DFT results

Task: estimate the r2SCAN+rVV10 result for Ag2SiO3 (silver metasilicate) [#19].
Answer: magnetic moment 0.0 Bohr magnetons per atom

Q: What does VASP (PBEsol) give for Nb Σ3(112) with B and C?
A: The E_GB is -0.259 J/m2, the grain-boundary segregation energy E_seg is -0.423 eV per solute and the embrittlement potency is 0.014 eV per solute.

Q: What does r2SCAN+rVV10 give for Ni4La3Si4 [#139]?
A: The volume per atom is 18 Å³ per atom.

Task: estimate the derived from our DFT code (HSE06), and from the study of doping limits (r2SCAN, against HSE06's band edges) result for rock salt thallium monobromide.
Answer: width of the Fermi-level window between the doping limits 2.72 eV

Q: What does our DFT code (PBEsol) give for SiO2: α-quartz with 1 C and 2 H added, in charge state +2, structure 45d7b2?
A: The energy difference ΔE with respect to the starting configuration is -4.75 eV.

Task: estimate the r2SCAN result for LaAuAl [Pnma].
Answer: enthalpy of formation -0.8 eV per atom

Task: estimate the r2SCAN result for the Th3BaLi2Ge4(0001) surface [#166] (differently terminated).
Answer: surface energy per unit area 0.8 J/m2

Task: estimate the HSE06 result for ordered Sr0.5Ca0.5Be2As2 [#123].
Answer: calculated smallest direct band-gap energy E_g,dir 1.30 eV